Computed values

compound, symmetry, case, theory, result
YBi2O4Cl, P4/mmm, "+2.25% biaxial strain in the (110) plane, other dimensions held", PBEsol, average nearest-neighbor distance 2.402 Å; shortest Cl nearest-neighbour distance 3.391 Å; longest Cl bond length in the first coordination shell 3.889 Å
hafnium ditelluride (HfTe2), -, 2D form, PBEsol, average nearest-neighbor distance 2.861 Å; height difference Δz between the highest and lowest atoms 3.575 Å; lattice parameter along the a axis 3.870 Å; average distance from the Te site to its 3 nearest neighbors 2.861 Å